First-principles data

compound; space group; case; theory; remark; result; experiment
La2FeSnO6; R-3; (11-20) surface, 11.6 Å film; hybrid DFT (HSE06); not the ground state; magnetization M 0.30 μB per atom; -
orthorhombic Ta2O5; Pmmn, #59; C on the O site (site 3 of 3), 5% C-doped; hybrid DFT (HSE06); doubtful: the run may have ended in a false, metastable or unconverged electronic or spin state; "calculated width of the largest electronic gap close to E_F 1.151 eV; calculated occupied-unoccupied gap 1.151 eV; maximum local spin moment 0.002 μB"; undoped Ta2O5 (phase not stated): band gap 4.1 eV (approximate value)
LaScI2Br2; Pm; -; rVV10; -; compression modulus 21 GPa; -
rhombohedral Nb3TaCa3N8; R-3m, #166; -; PET-MAD-S 1.6 (machine-learned potential); -; "shear modulus (VRH average) 125.1 GPa; VRH Young's modulus 306.6 GPa; second-order elastic constant C11 406.5 GPa; second-order elastic constant C12 106.9 GPa; second-order elastic constant C13 88.28 GPa; second-order elastic constant C33 310.9 GPa"; -
Y3Sc5N8; P2/m; neutral N vacancy (site 4 of 4), 32-atom cell, from the pure elements; DFT-PBEsol; -; E_f 3.34 eV; -
BaRuZnP; -; (100) film, about 8 Å thick (on the ordered crystal's own axes), with Os for the outermost Ru; DFT-PBEsol; -; "mean nearest-neighbour (NN) spacing 2.561 angstrom; thickness t measured between outermost atomic centres 6.486 angstrom; substituent–host NN distance in the slab 2.259 angstrom"; -
monoclinic Al2Ge2O7; P21/m, #11; neutral antisite Al on the Ge sublattice (site 1 of 2), 44 atoms per supercell; DFT-PBEsol; -; "total spin magnetic moment of the cell 1 μB; maximum local spin moment 0.383 μB"; -
orthorhombic Fe3Mn5; Cmmm, #65; neutral N interstitial, 32 atoms per supercell; DFT (r2SCAN); doubtful: the cell may not be fully relaxed; maximum atomic displacement in the host lattice 0.080 angstrom; -
tetragonal SnPt6Mg; P4/mmm, #123; neutral antisite Mg on the Sn sublattice, 32 atoms per supercell; MS0; -; N(E) within ~0.4 eV of E_F 0.619 states/eV per atom; -
triclinic Cu11NiLa; P-1, #2; neutral Cu vacancy (next to 9 Cu, 2 La and 1 Ni), 26 atoms per supercell; hybrid DFT (HSE06); -; N(E) within ~0.4 eV of E_F 0.284 states/eV per atom; -
trigonal Ni3PtRu3Ge4; P3m1, #156; neutral antisite Ru on the Ge sublattice (8-fold site), 33 atoms per supercell; BEEF-vdW; -; N(E) within ~0.4 eV of E_F 0.800 states/eV per atom; -
tetragonal AuAgCu4Y6; I4/mmm, #139; -; hybrid DFT (HSE06); -; cell volume per atom 22.1 Å³/atom; -
Ti3Al; P63/mmc; (10-10) surface, 9.9 Å film; DFT (r2SCAN); -; calculated electronic band gap 0.00 eV; bulk Ti3Al (P63/mmc): band gap 0 eV (metallic, no gap)
SrRhPdP2; I-4m2; (100) surface, 4.1 Å film; DFT-PBEsol; -; surface energy per unit area 0.95 J m⁻²; -
Sr2Ni2As2N; C2/m; (010) surface, 5.9 Å film; HSEsol; doubtful: it includes the strain energy of another functional's geometry; surface energy per unit area 1.07 J m⁻²; -
monoclinic Ag5IrCa6; C2/m, #12; -; DFT-PBEsol; -; N(E) within ~0.4 eV of E_F 0.559 states/eV per atom; -
tetragonal Zn5AgSc4 (110); P4/mmm, #123; thickness t = 4.6 Å; hybrid DFT (HSE06); -; calculated electronic band gap 0.00 eV; -
rhombohedral InCuPd2Sc4 (10-10); R-3m, #166; thickness t = 5.4 Å; hybrid DFT (HSE06); doubtful: it includes the strain energy of another functional's geometry; surface energy per unit area 1.38 J m⁻²; -
RbKMnF6; F-43m; -; DFT (r2SCAN); -; maximum local spin moment 2.573 μB; -
tetragonal Ga2CuLaMg; I-4m2, #119; Cd on the Mg site, substituted fraction x = 1/5; HSE12s; -; N(E) within ~0.4 eV of E_F 0.395 states/eV per atom; -
monoclinic Co7Fe6Mn; P2/m, #10; -; HISS; -; "N(E) within ~0.4 eV of E_F 0.257 states/eV per atom; near-E_F spin polarization -20.52 %; maximum local spin moment 3.764 μB"; -
Ca2Mg4Zn; R-3m; -; HSEsol; -; N(E) within ~0.2 eV of E_F 0.440 states/eV per atom; -
triclinic BiTeO4; P1, #1; I on the Te site (3-fold site), substituted fraction x = 1/8; OFR2; -; "calculated width of the largest electronic gap close to E_F 1.213 eV; calculated occupied-unoccupied gap 0.000 eV"; -
SnZn2Sb2; I4cm; -; PET-MAD-S 1.6 (machine-learned potential); -; formation energy from the elements 0.02 eV/atom; -